First-principles data

Q: What does r2SCAN give for Ti₄Hg₂InC₃ (#156)?
A: The density ρ is 8.43 g cm⁻³, the cohesive energy Ec is 5.17 eV per atom and the total DOS at the Fermi energy is 0.326 per eV per atom.

Q: What does r2SCAN give for Sc₃Al₅O₁₂ (#230)?
A: The density ρ is 3.86 g cm⁻³, the energy relative to competing phases is 26 meV/atom and the cohesive energy Ec is 6.69 eV per atom.

Task: estimate the r2SCAN result for Ga6As4O15 (P63mc).
Answer: density ρ 4.91 g cm⁻³ and cohesive energy Ec 4.54 eV per atom

Q: What does r²SCAN+rVV10 give for BiAlSnO₆ (#102)?
A: The density ρ is 7.30 g cm⁻³, the energy relative to competing phases is 41 meV/atom and the cohesive energy Ec is 4.93 eV per atom.

Task: estimate the r2SCAN result for Li17MnHfTa17O36 (Cm).
Answer: density ρ 9.62 g cm⁻³, energy relative to competing phases 41 meV/atom and cohesive energy Ec 6.36 eV per atom

Task: estimate the PBE0 result for Lu₇YInAl₇O₂₄ (#2).
Answer: density ρ 8.01 g cm⁻³ and energy relative to competing phases 71 meV/atom

Task: estimate the r²SCAN+rVV10 result for Hf₂Zr₄SiBr₁₂ (#2).
Answer: density ρ 5.54 g cm⁻³, energy relative to competing phases 102 meV/atom and cohesive energy Ec 4.55 eV per atom

Task: estimate the LAK result for TiAs (P63/mmc).
Answer: density ρ 5.75 g cm⁻³ and total DOS at the Fermi energy 0.47 per eV per atom